Calculated properties

InSb:C (F-43m, N_C = 2.3×10²⁰ cm⁻³, 1.56% of Sb sites), periodic dopant array, charge state q = 0, cell fixed to the undoped r2SCAN+rVV10 lattice, no SOC | LAK on r2SCAN geometries (remark: the same calculation in HSE06 missed its lab check) | computed change in the band gap (undoped host with as many holes in jellium) -0.001 eV | rise of the absorption edge (undoped host with as many holes in jellium) 0.268 eV | optical effective mass (undoped host with as many holes in jellium) 0.371 m_e | unscreened plasma energy (undoped host with as many holes in jellium) 0.915 eV